BLYP gives BaSr3Hg4In4 in Pm, No. 6 a density of states within about 0.4 eV of the Fermi energy of 0.511 states/eV per atom.